DFT results

According to r2SCAN, the (105) surface of La2GeS (I41/amd) has a work function φ of 2.99 eV.
At the r2SCAN level, a NbRh(20-1) slab (P2/m, no. 10) shows a work function φ of 4.40 eV.
According to r2SCAN+rVV10, a NbNiSi(210) slab (Pnma, no. 62) (NSP calculation) has a work function φ of 4.67 eV.
As measured, the (110) surface of Ta (Im-3m) has a work function of 4.8 eV (bcc, single crystal, (110) face, thermionic emission). According to r2SCAN+rVV10, a body-centered cubic tantalum metal(110) slab has a work function φ of 4.95 eV.
At the r2SCAN level, a BaLaTe4(201) slab (Pmma, no. 51) shows a work function φ of 4.23 eV.
According to r2SCAN+rVV10, a BaLa3Se4(0001) slab (P63/mmc, no. 194) has a work function φ of 2.53 eV.
According to r2SCAN, a LaNi3B(010) slab (Imma, no. 74) (NSP calculation) has a work function φ of 4.05 eV.
According to r2SCAN+rVV10, the (130) surface of Sc3IrO (Cmcm) has a work function φ of 3.68 eV.
At the r2SCAN level, a CsCl-type RhGa(100) slab shows a work function φ of 4.38 eV.
According to r2SCAN+rVV10, a BaAgInSn2(100) slab (I-4m2, no. 119) has a work function φ of 3.64 eV.
At the r2SCAN level, a ZrPd2Cu(001) slab (Pmmn, no. 59) shows a work function φ of 4.55 eV.
According to r2SCAN, a Gd3Pt(031) slab (Pnma, no. 62) has a work function φ of 3.41 eV.